{"formula": "K2Sr3Mn2(P2O7)3", "sg": "P21, #4", "xc": "r2SCAN+U", "total magnetic moment per atom [μB/atom]": 0.00}
{"formula": "Cs2SrNb2O7", "sg": "C2/m, #12", "xc": "r2SCAN with spin–orbit coupling", "energy separation of the spin-split valence bands [meV]": 0.00, "k-linear spin-splitting coefficient of the valence band [eV Å]": 0.00, "spin splitting of the conduction band [meV]": 0.00, "conduction-band spin-splitting coefficient α [eV Å]": 0.00}
{"formula": "Bi3AsO7", "sg": "P-1, #2", "xc": "r2SCAN", "density-of-states mass of conduction electrons [m0]": 1.3, "CB effective density of states at 300 K [per cm³]": 3.7e+19, "energy offset of the second conduction band from the first [eV]": 0.31, "effective mass (holes) [m0]": 3.0, "m*_DOS,h [m0]": 3.9, "N_V (300 K) [per cm³]": 1.9e+20}
{"formula": "(C4H8N10)Cl2·2H2O", "sg": "P-1, #2", "xc": "HSE06", "calculated minimum vertical gap between the valence and conduction bands [eV]": 3.44, "calculated E_g (with SOC) [eV]": 3.37}
{"formula": "La2ScS3", "sg": "P-3m1, #164", "xc": "r2SCAN", "remark": "metallic, and in good metals electrons carry most of the heat", "B/G": 2.03, "P-wave velocity V_P [km/s]": 5.37, "transverse elastic wave velocity v_t [km/s]": 2.93, "mean acoustic wave velocity [km/s]": 3.27, "Debye temperature [K]": 343, "minimum lattice thermal conductivity [W m⁻¹ K⁻¹]": 0.78}
{"formula": "Ac2GeBr2", "sg": "R-3m, #166", "xc": "r2SCAN+rVV10", "in-plane (ab) hole effective mass [m0]": 0.74, "c-axis hole mass m_h,c [m0]": 37}
{"formula": "Cs4CmO4", "sg": "C2/m, #12", "xc": "r2SCAN+rVV10 shifted to the HSE06 gap", "index of refraction at 32° to the a-axis for a wavelength of 589 nm": 1.90, "n(589 nm) at 26° from the b axis": 1.97, "refractive index (589 nm, 54° from c)": 2.28}
{"formula": "Nb3SeI6Br", "sg": "P3m1, #156", "xc": "r2SCAN+rVV10", "atomic volume [Å3/atom]": 30.6}
{"formula": "Fr2RbMoF6", "sg": "Fm-3m, #225", "xc": "r2SCAN+U", "total magnetic moment per atom [μB/atom]": 0.30}
{"formula": "ZrSeS", "sg": "P63mc", "xc": "r2SCAN+rVV10", "11 component of the elastic stiffness tensor in Voigt notation [GPa]": 127, "12 component of the elastic stiffness tensor in Voigt notation [GPa]": 27.4, "13 component of the elastic stiffness tensor in Voigt notation [GPa]": 8.9, "33 component of the elastic stiffness tensor in Voigt notation [GPa]": 35.1, "44 component of the elastic stiffness tensor in Voigt notation [GPa]": 6.9}
{"formula": "Cs2SrInSb2", "sg": "Ibam, #72", "xc": "r2SCAN+rVV10", "zz component of the Sb electric-field-gradient tensor in its principal axis system [×10²¹ V/m²]": -22.4, "Sb quadrupolar asymmetry parameter η_Q": 0.89, "Sb NQCC (absolute value) [MHz]": 294, "highest NQR transition frequency for Sb [MHz]": 79.3}
{"formula": "beta-erbium dihydride", "sg": "Fm-3m, #225", "xc": "r2SCAN", "⟨V_Bader⟩(Er) [Å^3]": 15.9, "⟨V_Bader⟩(H) [Å^3]": 8.6}
{"formula": "YIrPdGe2", "sg": "I-4m2", "xc": "r2SCAN", "abs. cross section per particle volume (small sphere in water, 400–700 nm) [μm²/μm³]": 20, "abs. cross section per particle volume (small sphere in water, 700–1350 nm) [μm²/μm³]": 5.9}
{"formula": "3R-tantalum(IV) sulfide", "xc": "HSE06", "maximum absolute local magnetic moment on Ta (atomic-sphere integration) [μB]": 0.38}
{"formula": "MgZr2In5", "sg": "Pbam, #55", "xc": "r2SCAN", "11 component of the elastic stiffness tensor in Voigt notation [GPa]": 136, "12 component of the elastic stiffness tensor in Voigt notation [GPa]": 56.5, "13 component of the elastic stiffness tensor in Voigt notation [GPa]": 53.7, "22 component of the elastic stiffness tensor in Voigt notation [GPa]": 134, "23 component of the elastic stiffness tensor in Voigt notation [GPa]": 55.5, "33 component of the elastic stiffness tensor in Voigt notation [GPa]": 132}
{"formula": "Y3Ag4Si4", "sg": "Immm, #71", "xc": "r2SCAN", "average net Bader charge per Y atom [e]": 1.75, "average net Bader charge per Ag atom [e]": -0.72, "average net Bader charge per Si atom [e]": -0.59}
{"formula": "TbBO3 (terbium orthoborate)", "sg": "Ama2, #40", "xc": "r2SCAN", "atomic volume [Å3/atom]": 11.9}
{"formula": "LaZrNi4Ga2", "sg": "P-6m2, #187", "xc": "r2SCAN", "formation enthalpy [eV/atom]": -0.51}
{"formula": "Cu2HgSnTeS3", "sg": "Cm, #8", "xc": "r2SCAN", "S 3p PDOS at E_F (states/eV/S atom)": 0.004}
{"formula": "WSe6ICl6", "sg": "P-1, #2", "xc": "r2SCAN+U+rVV10", "hydrostatic pressure coefficient of the energy gap [meV/GPa]": -121, "calculated band gap volume deformation potential [eV]": 1.99, "calculated V(∂E_g^dir/∂V) [eV]": 2.11, "logarithmic volume derivative of the magnetic moment": -0.17, "bulk modulus B [GPa]": 16.5}
{"formula": "C16H14F3N5O", "sg": "P21", "xc": "r2SCAN+rVV10", "formation enthalpy [eV/atom]": -0.21}
{"formula": "Cs3WS4", "sg": "Pnma, #62", "xc": "r2SCAN+rVV10", "magnitude of the spin contribution to the tungsten magnetic moment in the presence of SOC [μB]": 0.42}
{"formula": "MgCo2Mn4O12", "sg": "C2, #5", "xc": "r2SCAN+U+rVV10", "Curie temperature [K]": 14, "mean-field ordering temperature [K]": 41, "paramagnetic Curie temperature θ_p [K]": 40, "spin-wave bandwidth [meV]": 13}
{"formula": "La2MnVS6", "sg": "P21/c, #14", "xc": "HSE06", "calculated minimum vertical gap between the valence and conduction bands [eV]": 0.67}
{"formula": "Rb2CaThTe4", "sg": "P2/m, #10", "xc": "r2SCAN+rVV10", "number of electrons in occupied 4p states per Rb atom": 6.0, "normalized first moment of the occupied Rb 4p projected density of states about the VBM [eV]": -10.84, "number of electrons in occupied 6d states per Th atom": 2.3, "number of electrons in occupied 5f states per Th atom": 0.6, "normalized first moment of the occupied Th 5f projected density of states about the VBM [eV]": -0.82, "number of electrons in occupied 5s states per Te atom": 1.8}
{"formula": "VOF3 (vanadyl trifluoride)", "sg": "Pc, #7", "experiment": "VOF3 (phase not stated): density 2.459 g/cm³ (293 K, pycnometry)", "xc": "r2SCAN+rVV10", "rigidity modulus [GPa]": 14.7, "E [GPa]": 36.3, "Poisson ratio (ν)": 0.23, "crystallographic density D_x [g cm⁻³]": 3.37, "bulk modulus B [GPa]": 21.6, "universal anisotropy index (5G_V/G_R + K_V/K_R − 6)": 1.6}
{"formula": "YAgInSn", "sg": "Pmmm", "xc": "r2SCAN", "resistivity–mean free path product along the worst axis [×10⁻¹⁶ Ω m²]": 17.8}
{"formula": "Zr3AlN", "sg": "Cmcm, #63", "xc": "r2SCAN", "unscreened intraband plasma energy [eV]": 3.73, "smallest principal Drude plasma energy ħω_p [eV]": 1.83, "lowest volume plasmon energy E_p [eV]": 16.59, "fraction of incident sunlight absorbed by an opaque specimen [%]": 48, "luminous transmittance T_lum for a 10 nm thin film [%]": 26, "spectral width of the indefinite-permittivity range [eV]": 0.00}
{"formula": "Na2Ca3PuO6", "sg": "C2/m, #12", "xc": "r2SCAN", "formation energy relative to the convex hull [meV per atom]": 1, "cohesive energy [eV/atom]": 5.30, "crystallographic density D_x [g cm⁻³]": 5.13, "formation energy with SOC [eV/atom]": -2.921}
{"formula": "Y3Rh3Ga8", "sg": "Immm, #71", "xc": "r2SCAN", "formation enthalpy [eV/atom]": -0.78}
{"formula": "MoNi4Rh", "sg": "C2/m, #12", "xc": "r2SCAN", "m(Mo) [μB]": 0.07, "m(Rh) [μB]": 0.42}
{"formula": "Cu4Au5Al", "sg": "P4/mmm, #123", "xc": "r2SCAN", "d_NN(Cu–Au) [Å]": 2.67, "d_NN(Au–Al) [Å]": 2.70}